An ordered monolayer of the thiol C7H8S (R-SH → RS* + H*, R = benzyl, H* on a surface anion) on clean monoclinic HfO2(-111) (2.29 molecules per nm², 1 per cell) was studied in rev-vdW-DF2 (remark: this kind of calculation missed its lab check), where its monolayer thickness d between the uppermost atoms of the uncoated substrate and of the molecules, neglecting H equals 3.6 angstrom.
Within rev-vdW-DF2, an ordered monolayer of the amine C8H19N (R-NH2 → RNH2*, R = octyl) on clean Mo(110) (3.58 molecules per nm², 1 per cell) (remark: this kind of calculation missed its lab check) is found to have a monolayer thickness d between the uppermost atoms of the uncoated substrate and of the molecules, neglecting H of 8.5 angstrom.
Within rev-vdW-DF2, an ordered monolayer of the phosphonic acid C8H19O3P (R-PO(OH)2 → RPO3H* + ½ H2, R = octyl) on clean Ru(0001) (3.97 molecules per nm², 1 per cell) (remark: this kind of calculation missed its lab check) is found to have a monolayer thickness d between the uppermost atoms of the uncoated substrate and of the molecules, neglecting H of 10.3 angstrom.
Within rev-vdW-DF2, an ordered monolayer of the phosphonic acid C10H6F17O3P (R-PO(OH)2 → RPO3H* + ½ H2, R = 1H,1H,2H,2H-perfluorodecyl) on clean Cu(100) (2.63 molecules per nm², 1 per cell) (remark: this kind of calculation missed its lab check) is found to have a monolayer thickness d between the uppermost atoms of the uncoated substrate and of the molecules, neglecting H of 12.3 angstrom.
Within rev-vdW-DF2, an ordered monolayer of the silanetriol C8H20O3Si (O-H* + R-Si(OH)3 → O-Si(OH)2R* + H2O, R = octyl) on α-Al2O3(0001) (hydroxylated, 15.3 μ-OH/nm²) (3.41 molecules per nm², 2 per cell) (remark: this kind of calculation missed its lab check; the silanes aren't cross-linked) is found to have a monolayer thickness d between the uppermost atoms of the uncoated substrate and of the molecules, neglecting H of 9.3 angstrom.
Within rev-vdW-DF2, an ordered monolayer of the thiol C11H24OS (R-SH → RS* + ½ H2, R = 11-hydroxyundecyl) on clean (100) facet of TiN (3.74 molecules per nm², 1 per cell) (remark: this kind of calculation missed its lab check) is found to have a monolayer thickness d between the uppermost atoms of the uncoated substrate and of the molecules, neglecting H of 11.1 angstrom.
An ordered monolayer of the carboxylic acid C12H24O2 (R-COOH → RCOO* + ½ H2, R = undecyl) on clean W(110) (4.04 molecules per nm², 2 per cell) was studied in rev-vdW-DF2 (remark: this kind of calculation missed its lab check), where its monolayer thickness d between the uppermost atoms of the uncoated substrate and of the molecules, neglecting H equals 13.3 angstrom.
Within rev-vdW-DF2, an ordered monolayer of the thiol C4H10S (R-SH → RS* + ½ H2, R = butyl) on clean Ir(111) (5.24 molecules per nm², 1 per cell) (remark: this kind of calculation missed its lab check) is found to have a monolayer thickness d between the uppermost atoms of the uncoated substrate and of the molecules, neglecting H of 7.1 angstrom.